Compound & Space group & System & Method & Remark & Result \\
\hline
AlGa2B2As5 & Cm, monoclinic & +0.5% biaxial strain in the (010) plane & MACE-MPA-0 (machine-learned potential) & - & energy relative to the unstrained cell 0.459 meV/atom; mean in-plane stress, positive in tension 0.749 GPa \\
SO3 & P2_1/c, monoclinic & +2% uniaxial strain along [001] & SevenNet-0+D3(BJ) (machine-learned potential) & - & energy relative to the unstrained cell 0.337 meV/atom; uniaxial stress, positive in tension 0.435 GPa \\
Al5Pt2Ti & I4/mmm, tetragonal & -2.4% uniaxial strain along [100] & PET-OMAD-S (machine-learned potential) & - & energy relative to the unstrained cell 4.188 meV/atom; uniaxial stress, positive in tension -3.457 GPa \\
RuNiF6 & P312, trigonal & -3% uniaxial strain along [1-100], other dimensions held & MACE-MPA-0 (machine-learned potential) & - & energy relative to the unstrained cell 3.690 meV/atom; uniaxial stress, positive in tension -3.316 GPa \\
Mo2Y2O7 & Fd-3m, cubic & +1.6% uniaxial strain along [001], other dimensions held & SevenNet-l3i5 (machine-learned potential) & - & energy relative to the unstrained cell 2.569 meV/atom; uniaxial stress, positive in tension 3.981 GPa \\
CoIr3 & I4/mmm, tetragonal & -1% uniaxial strain along [001] & LDA & doubtful & energy relative to the unstrained cell 1.927 meV/atom; uniaxial stress, positive in tension -4.776 GPa \\
hexagonal WO3 & P6/mmm, hexagonal & +2.25% shear strain between [1-100] and [0001] & PET-OMat-S (machine-learned potential) & - & energy relative to the unstrained cell 1.452 meV/atom; shear stress 1.314 GPa \\
FeCo2B & Pnma & +0.5% biaxial strain in the (100) plane & MACE-MPA-0 (machine-learned potential) & - & energy relative to the unstrained cell 0.463 meV/atom; mean in-plane stress, positive in tension 1.549 GPa \\
Ga3Al2As5 & I-4m2 & +2% biaxial strain in the (001) plane & GFN1-xTB (tight binding) & - & energy relative to the unstrained cell 4.230 meV/atom; mean in-plane stress, positive in tension 1.421 GPa \\
chalcopyrite InAgTe2 & - & +0.5% biaxial strain in the (100) plane & r²SCAN & - & energy relative to the unstrained cell 0.209 meV/atom; mean in-plane stress, positive in tension 0.203 GPa \\
Ga2Mg2S5 & P-3m1, trigonal & -2% biaxial strain in the (0001) plane & BEEF-vdW & - & energy relative to the unstrained cell 7.818 meV/atom; mean in-plane stress, positive in tension -2.926 GPa \\
wurtzite MnTe & P6_3mc, hexagonal & +2% biaxial strain in the (10-10) plane, other dimensions held & SevenNet-0 (machine-learned potential) & not the ground state & energy relative to the unstrained cell 5.917 meV/atom; mean in-plane stress, positive in tension 1.446 GPa \\
GaAlPAs & Pmm2 & -2% biaxial strain in the (001) plane & MS2 & - & energy relative to the unstrained cell 7.481 meV/atom; mean in-plane stress, positive in tension -2.813 GPa \\
VSe & P6_3/mmc, hexagonal & -1.2% biaxial strain in the (10-10) plane & MACE-MPA-0 (machine-learned potential) & not the ground state & energy relative to the unstrained cell 0.694 meV/atom; mean in-plane stress, positive in tension -0.512 GPa \\
LaLuO3 & Pnma & -2.4% biaxial strain in the (100) plane & SevenNet-0 (machine-learned potential) & - & energy relative to the unstrained cell 12.13 meV/atom; mean in-plane stress, positive in tension -5.582 GPa \\
Ga4Al2PSb5 & P3m1 & +1.5% uniaxial strain along [1-100] & r²SCAN & - & energy relative to the unstrained cell 1.808 meV/atom; uniaxial stress, positive in tension 1.434 GPa \\
Ag2HgSnSe4 & Pmn21 & -2% uniaxial strain along [001] & r²SCAN & - & energy relative to the unstrained cell 1.969 meV/atom; uniaxial stress, positive in tension -1.092 GPa \\
Ba3As2Sb & P-62m, hexagonal & -3.6% biaxial strain in the (10-10) plane & PET-OMat-S (machine-learned potential) & - & energy relative to the unstrained cell 14.21 meV/atom; mean in-plane stress, positive in tension -1.724 GPa \\
MAX-phase GaTi2C & - & -1.2% uniaxial strain along [0001] & PET-OMAD-S (machine-learned potential) & - & energy relative to the unstrained cell 1.340 meV/atom; uniaxial stress, positive in tension -2.712 GPa \\
FeSi2 & Fm-3m, cubic & +1.5% biaxial strain in the (111) plane & MACE-MPA-0 (machine-learned potential) & - & energy relative to the unstrained cell 3.802 meV/atom; mean in-plane stress, positive in tension 3.142 GPa \\
AlNiRu2 & Fm-3m, cubic & -0.5% biaxial strain in the (001) plane & PET-OMat-S (machine-learned potential) & - & energy relative to the unstrained cell 0.277 meV/atom; mean in-plane stress, positive in tension -0.692 GPa \\
Ta4N5 & I4/m, tetragonal & -1.5% uniaxial strain along [100] & CHGNet 0.3.0 (machine-learned potential) & - & energy relative to the unstrained cell 1.084 meV/atom; uniaxial stress, positive in tension -2.042 GPa \\
AlIn4AsSb4 & R3m, rhombohedral & -1.5% biaxial strain in the (0001) plane & PET-OMat-S (machine-learned potential) & - & energy relative to the unstrained cell 4.209 meV/atom; mean in-plane stress, positive in tension -1.375 GPa \\
TaNb6 & I4/mmm & +2.4% biaxial strain in the (001) plane, other dimensions held & MACE-MPA-0 (machine-learned potential) & - & energy relative to the unstrained cell 21.67 meV/atom; mean in-plane stress, positive in tension 7.356 GPa \\